Simulation summary

r2SCAN+rVV10 run on KLiAgAsSe2S2 [C2, #5] finished: atomic volume = 24.0 Å3/atom
r2SCAN+rVV10 run on CsZr6B3Te6 (0001) surface [P-31m, #162] finished: γ_surf = 0.26 J/m2
r2SCAN+U+rVV10 run on nickel molybdenum oxide (NiMo2O7) [P2/c, #13] finished: formation energy = -1.74 eV atom⁻¹
r2SCAN run on Ca4AgZn3 [Pmm2], (111) surface finished: γ_surf = 0.69 J/m2